Simulation summary

With r2SCAN+rVV10, we obtain for Ca3YTi4O12 in Pm a ΔH_f of -3.56 eV per atom.